Calculated properties

- Fe14ZnGe in Cmmm, neutral Fe vacancy (site 1 of 6), 32-atom cell, from the pure elements: DFT-PBEsol formation energy 2.3 eV
- Sc3AsTe3 in P21/m, neutral Sc vacancy (next to 1 As and 5 Te), 28-atom cell, from the pure elements: MS-PBEl (remark: doubtful: it includes the strain energy of another functional's geometry) formation energy 5.1 eV
- TaCoAl2 in P4/mmm, neutral Co vacancy, 32-atom cell, from the pure elements: optB88-vdW (remark: doubtful: it includes the strain energy of another functional's geometry) formation energy 0.8 eV
- Pb3Sn3SSe5 in P3m1, trigonal, neutral Sn vacancy (site 2 of 3), supercell size: 36 atoms, reference: pure elements: vdW-DF-cx (remark: doubtful: it includes the strain energy of another functional's geometry) formation energy 1.7 eV
- Sr2Mg5In3 in P-4m2, tetragonal, neutral In-on-Mg antisite defect (site 1 of 4), supercell size: 30 atoms, reference: pure elements: hybrid DFT (HSE06) (remark: doubtful: it includes the strain energy of another functional's geometry) formation energy -0.7 eV
- In4GaAl3N8 in Pm, neutral In vacancy (site 3 of 4), 32-atom cell, from the pure elements: DFT (r2SCAN) formation energy 6.0 eV
- Sc4Ga3Ge in Pmm2, orthorhombic, neutral Sc vacancy (next to 5 Ga and 2 Ge), supercell size: 32 atoms, reference: pure elements: hybrid DFT (HSE06) (remark: doubtful: it includes the strain energy of another functional's geometry) formation energy 3.1 eV
- NbWS3Se in Pm, monoclinic, neutral W vacancy, supercell size: 36 atoms, reference: pure elements: HSE06+D3(BJ) (remark: doubtful: it includes the strain energy of another functional's geometry) formation energy 6.2 eV
- double perovskite Ba2CdTeO6, neutral Ba vacancy, supercell size: 30 atoms, reference: pure elements: r2SCAN+D3(BJ) formation energy 10.5 eV
- MgCd7Te8 in Fmm2, neutral Te vacancy (site 4 of 4), 32-atom cell, from the pure elements: hybrid DFT (HSE06) formation energy 3.2 eV
- BaIr in P6_3/mmc, hexagonal, neutral Ir vacancy (site 1 of 2), supercell of 32 atoms, under iridium-rich conditions: hybrid DFT (HSE06) (remark: doubtful: it includes the strain energy of another functional's geometry) formation energy 1.0 eV
- TiTaWRu in P4mm, neutral W vacancy, 32-atom cell, from the pure elements: MACE-MPA-0 (machine-learned potential) formation energy 2.5 eV